DFT results

| Compound | Symmetry | System | Functional | Remark | Result |
|---|---|---|---|---|---|
| a Si dangling bond (backed by one Ge, one O and one Si) near the interface of HfO2/SiO2 on Si0.75Ge0.25(001) strained to Si | - | 0.6 Å into the Si0.75Ge0.25 from interface 1, the upper (001) face of Si0.75Ge0.25 against SiO2, total charge 0, reaction: Si-F + H2O → Si-OH + HF | HISS | one path at one site in one model; the molecule starts bonded to another atom; more than one step, with one saddle converged; not checked against measurements | activation energy of the forward reaction 3.43 eV |
| interstitial H near the interface of SiO2 on the polar faces of GaN | - | 3.6 Å into the amorphous SiO2 from interface 2, the N face, (000-1), of GaN against SiO2, bonded to 1 O at charge +1, bonded to 1 Ga at charge -1, Fermi level at the VBM of GaN, against H2 molecules | r²SCAN | one site in one model; not checked against measurements | formation energy of the defect with charge q = +1 -2.23 eV |
| pristine monoclinic ZrO₂(-111) | - | surface Zr atom (bonded to 6 O, and to F and C of the adsorbate; 1.2 Å below the adsorbate-free surface's top heavy atom) beside reacted hexafluorobutadiene (split into C4F4 (on O and Zr) and 2 × F (on Zr)), adsorption density 0.75 nm⁻² | HSE06 ΔSCF on r²SCAN+rVV10 geometries | its lab check passed, but had no case like this; its calibration, in a metal, may not carry over; other products may be lower; less sure for a transition metal in a compound | Zr 3d5/2 binding energy (referenced to the vacuum level of the adsorbate-free surface, calibrated to one measured line) 186.79 eV |
| one NO molecule on a suspended pristine bilayer of hexagonal SiO₂ | - | in its physisorption well on the way in | rev-vdW-DF2 on r²SCAN+rVV10 geometries | - | total spin magnetic moment 1 μ_B |
| bare (0001)-oriented α-Al₂O₃ substrate | - | ordered monolayer of the thiol C8H18S (R-SH → RS* + H*, R = octyl, H* on a surface anion) | BEEF-vdW on rev-vdW-DF2 geometries | this kind of calculation missed its lab check | energetically most favorable coverage on a per-molecule basis (out of 2.56, 3.41 and 5.11) 2.56 molecules/nm² |
| the reaction CNH2* → CNH* + H* on Si-terminated IrSi(011) (axes b < a < c) | - | - | harmonic transition-state theory on optB88-vdW//rev-vdW-DF2 | the same calculation in rev-vdW-DF2 missed its lab check on barriers | lg(k_fwd/s⁻¹) at 200 °C 1.4; lg(k_fwd/s⁻¹) at 300 °C 3.4; lg(k_fwd/s⁻¹) at 400 °C 4.8; common logarithm of the rate constant of the back reaction in s⁻¹ per site, at 300 °C and unit coverages 2.3 |
| gaseous SiClI3 | - | name: chlorotriiodosilane | ωB97M-V without VV10//ωB97X-D3(BJ) | not checked against measurements | static electronic polarizability (α_xx + α_yy + α_zz)/3 21.1 Å³ |
| otherwise unpassivated GaN(10-10) surface | - | reaction Al(CH3)3(g) + NH2* → NH(Al(CH3)2)* + CH4(g) (exchange with a surface group; the two bonds swap partners) at a surface Ga atom, with an H-terminated N neighbour, 1.32 nm² supercell | r²SCAN+rVV10 | - | TS distance between the Al and N atoms that become bonded 1.88 Å; TS distance between the C and H atoms that become bonded 1.41 Å; d(Al–C) at the TS (bond cleaved) 2.19 Å; d(N–H) at the TS (bond cleaved) 1.37 Å; lower bound on the imaginary vibrational wavenumber of the transition state 1359 cm-1 |
| a shorted capacitor of tetragonal (P4mm) BaTiO3 (001) between SrO-ended SrRuO3(001) electrodes | - | 13 cation planes thick, ending in TiO2, cubic perovskite SrRuO3 strained to fit the film, abrupt single-domain model | PBEsol with a finer k-mesh on r²SCAN+rVV10 geometries | the same calculation in HSE06 missed its lab check; a band edge may be pinned at the Fermi level | electron SBH at the interface on the tail side of the polarization vector 0.78 eV; electron barrier height for polarization directed toward the interface 0.28 eV; hole injection barrier at the electrode from which the polarization points away 1.02 eV; hole injection barrier at the electrode to which the polarization points 1.51 eV |
| layered perovskite Sr₃Ti₂O₇ (Ruddlesden-Popper type) with Zr occupying 1 of the Ti sites in every 2 formula units | - | stress-free C2 structure | GGA-PBEsol | not checked against measurements; its symmetry isn't settled; a negative frequency is imaginary | frequency of the lowest optical mode at Γ in the 24-atom cell without LO-TO splitting -3 cm-1; max. optical phonon freq. at Γ (24-atom cell, no NAC) 816 cm-1 |
| zinc blende AlN doped with Ge on 6.25% of cation sites, charge-compensated by cation vacancies on 2.08% of cation sites | - | zero stress, one Al₄₄Ge₃N₄₈ special quasirandom structure (SQS) | r²SCAN+rVV10 | - | mean q_B(Al) 2.49 e; mean q_B(Ge) 2.04 e; mean q_B(N) -2.41 e |
| 2H-MoTe2 | P63/mmc | H on Te's site | DD-RSH-CAM | this method missed its lab check | highest stable defect charge state 1 e; minimum stable charge q_min -1 e |